Computed values

step from cyclo[C(C(CH2)(CH3))CHCHC(CH3)CHCH]* and O* (initial state) to cyclo[C(C(CH)(CH3))CHCHC(CH3)CHCH]* and OH* (final state) on the Ru(10-11) facet by optB88-vdW//rev-vdW-DF2 (remark: not checked against measurements) → reaction energy (each species adsorbed separately) 0.40 eV